DFT results

Calculations on monoclinic Rb₂BaHgF₈ (rubidium barium mercury fluoride) (P2/m) with r2SCAN shifted to the HSE06 gap yield a calculated onset above band gap of 0.00 eV, an onset of direct absorption at 10 per μm of 1.92 eV, a direct absorption at 589 nm of 13 per μm and an efficiency of an ideal solar cell 0.5 μm thick by direct absorption of 27.0 %. Calculations on monoclinic Sr₂BiAmO₆ (strontium bismuth americium oxide) (P2₁/c) with r2SCAN shifted to the HSE06 gap yield a calculated onset above band gap of 0.19 eV, an onset of direct absorption at 10 per μm of 1.77 eV, a direct absorption at 589 nm of 33 per μm and an efficiency of an ideal solar cell 0.5 μm thick by direct absorption of 24.9 %. Calculations on tetragonal YAgOSe (P4/nmm) with r2SCAN shifted to the HSE06 gap yield a calculated onset above band gap of 0.04 eV, an onset of direct absorption at 10 per μm of 2.97 eV, a direct absorption at 589 nm of 1.6 per μm and an efficiency of an ideal solar cell 0.5 μm thick by direct absorption of 20.6 %. Calculations on orthorhombic Au₂Cl₃ (gold chloride) (Fdd2) with r2SCAN+rVV10 shifted to the HSE06 gap yield a calculated onset above band gap of 0.10 eV, an onset of direct absorption at 10 per μm of 1.22 eV and an efficiency of an ideal solar cell 0.5 μm thick by direct absorption of 23.7 %. Calculations on Li3Ce2NpSe6 (C2/m) with r2SCAN shifted to the HSE06 gap yield a calculated onset above band gap of 0.14 eV, an onset of direct absorption at 10 per μm of 2.75 eV, a direct absorption at 589 nm of 0.31 per μm and an efficiency of an ideal solar cell 0.5 μm thick by direct absorption of 15.2 %. With r2SCAN shifted to the HSE06 gap, we obtain for BaMgSn (P63/mmc) a calculated onset above band gap of 0.43 eV, an onset of direct absorption at 10 per μm of 1.08 eV, a direct absorption at 589 nm of 61 per μm and an efficiency of an ideal solar cell 0.5 μm thick by direct absorption of 0.3 %. With r2SCAN shifted to the HSE06 gap, we obtain for tetragonal Ba₃BeON₂ (P4/mmm) a calculated onset above band gap of 0.05 eV, an onset of direct absorption at 10 per μm of 3.09 eV, a direct absorption at 589 nm of 4.6 per μm and an efficiency of an ideal solar cell 0.5 μm thick by direct absorption of 30.1 %. With r2SCAN shifted to the HSE06 gap with spin–orbit coupling, we obtain for tetragonal Sr₄Bi₂S (strontium bismuth sulfide) (I4/mmm) a calculated onset above band gap of 0.26 eV, an onset of direct absorption at 10 per μm of 1.41 eV, a direct absorption at 589 nm of 23 per μm and an efficiency of an ideal solar cell 0.5 μm thick by direct absorption of 12.2 %.